DFT results

At the r²SCAN level, P substituting for S (next to 1 Hf and 2 Sn) in a sheet of HfSnS4 (6.25% P) shows a net spin moment of the cell of 1 μB and a largest spin moment on one atom of 0.500 μB.

At the r²SCAN+rVV10 level, Cr$_{Zn}$ in cubic zinc telluride (1/16 substitution) shows a net spin moment of the cell of 4 μB and a largest spin moment on one atom of 3.823 μB.

According to r²SCAN, a neutral Zr vacancy in FeZrF6 (space group Fm-3m) (32-atom cell) (remark: doubtful: the smearing may have much effect on the result) has a net spin moment of the cell of 19.43 μB.

At the PBEsol level, As$_{Te}$ (next to 3 Ba, 2 Ca and 1 Sr) in monoclinic CaSrBa$_2$Te$_4$ (space group No. 10) (doped with 6.25% arsenic) (remark: doubtful: the moment doesn't fit the electron count, so bands are partly filled on this k-mesh) shows a net spin moment of the cell of 0.509 μB and a largest spin moment on one atom of 0.268 μB.

At the r²SCAN+rVV10 level, Cu$_{Ni}$ in inverse spinel diiron nickel tetraoxide (space group No. 74) (1/4 substitution) (remark: doubtful) shows a net spin moment of the cell of 45 μB and a largest spin moment on one atom of 4.096 μB.

At the PBEsol level, a neutral Sc vacancy (14-fold site) in Sc6NiGa2 (space group P-62m) (27-atom cell) (remark: doubtful) shows a net spin moment of the cell of 0.000 μB.

According to r²SCAN, P substituting for S (site 2 of 2) in Cd5OS4 (space group I-4m2) (1 in 12) has a net spin moment of the cell of 1 μB and a largest spin moment on one atom of 0.405 μB.

At the r²SCAN+D3(BJ)-ATM level, Sn substituting for P (next to 2 Al and 2 B) in Al3BP3As (space group Pmm2) (1 in 12) shows a net spin moment of the cell of 1 μB and a largest spin moment on one atom of 0.090 μB.

According to r²SCAN, Cr$_{Nb}$ in tetragonal KNbO$_3$ (potassium metaniobate) (space group No. 99) (doped with 16.7% chromium) has a net spin moment of the cell of 0.999 μB and a largest spin moment on one atom of 1.048 μB.

At the HSE06 level, Sn substituting for Tl in Rb2NaTlF6 (space group Fm-3m) (1 in 4) (remark: doubtful) shows a net spin moment of the cell of 0.000 μB and a largest spin moment on one atom of 0.000 μB.

According to PBEsol, a vanadium atom occupying a Cu lattice site in chalcostibite copper antimony disulphide (1/8 substitution) (remark: doubtful: the moment doesn't fit the electron count, so bands are partly filled on this k-mesh) has a net spin moment of the cell of 1.851 μB and a largest spin moment on one atom of 1.401 μB.

According to N12, In$_{Ti}$ in vacancy-ordered double perovskite rubidium hexabromotitanate(IV) (1/4 substitution) (remark: doubtful) has a net spin moment of the cell of 0.496 μB and a largest spin moment on one atom of 0.038 μB.

According to optB88-vdW, Bi$_{Te}$ in trigonal Zn$_3$MgSe$_3$Te (space group No. 156) (1/4 substitution) (remark: doubtful: the moment doesn't fit the electron count, so bands are partly filled on this k-mesh) has a net spin moment of the cell of 0.555 μB and a largest spin moment on one atom of 0.244 μB.

At the LDA level, In$_{Zn}$ in rhombohedral Ti$_2$ZnMnO$_6$ (space group No. 146) (1/4 substitution) shows a net spin moment of the cell of 19 μB and a largest spin moment on one atom of 4.576 μB.

According to PBEsol, Ce$_{Sc}$ in wolframite-type scandium orthoniobate (1/4 substitution) has a net spin moment of the cell of 1 μB and a largest spin moment on one atom of 0.688 μB.

At the OFR2 level, neutral Ge$_{i}$ in monoclinic ordered Sn$_{0.75}$Ge$_{0.25}$O$_2$ (space group No. 8) (36 atoms/cell) (remark: doubtful: the moment doesn't fit the electron count, so bands are partly filled on this k-mesh) shows a net spin moment of the cell of 0.741 μB and a largest spin moment on one atom of 0.285 μB.

According to WC, neutral v$_{P}$ (next to 6 Co and 3 Sc) in trigonal CoScP (space group No. 157) (27 atoms/cell) (remark: doubtful: the result may owe much to the strain of another method's geometry) has a net spin moment of the cell of 4.353 μB and a largest spin moment on one atom of 0.682 μB.

At the r²SCAN level, neutral v$_{Li}$ in cubic YLiCs$_2$I$_6$ (space group No. 225) (40 atoms/cell) (remark: doubtful: the moment doesn't fit the electron count, so bands are partly filled on this k-mesh) shows a net spin moment of the cell of 0.522 μB and a largest spin moment on one atom of 0.040 μB.

According to PBEsol, Hf$_{Ga}$ (site 1 of 2) in epsilon-gallium monoselenide (1/16 substitution) (remark: doubtful) has a net spin moment of the cell of 0.000 μB and a largest spin moment on one atom of 0.000 μB.

At the LDA level, Nb$_{Ge}$ in monoclinic Ag$_2$GeTe$_3$ (space group No. 9) (1/6 substitution) (remark: doubtful) shows a net spin moment of the cell of 0.400 μB and a largest spin moment on one atom of 0.153 μB.

According to r²SCAN, B substituting for Si in Cu2MnSiSe4 (space group I-42m) (1 in 4) has a net spin moment of the cell of 19 μB and a largest spin moment on one atom of 4.400 μB.

According to PBEsol, Sr$_{La}$ in lanthanum stannate pyrochlore (1/8 substitution) (remark: doubtful: the moment doesn't fit the electron count, so bands are partly filled on this k-mesh) has a net spin moment of the cell of 0.664 μB and a largest spin moment on one atom of 0.062 μB.

According to LDA, neutral H$_{i}$ in monoclinic CuYS$_2$ (space group No. 14) (32 atoms/cell) has a net spin moment of the cell of 0.976 μB and a largest spin moment on one atom of 0.162 μB.

According to PBEsol, Pb$_{Ni}$ in γ′-trinickel aluminide (1/24 substitution) (remark: doubtful) has a net spin moment of the cell of 1.314 μB.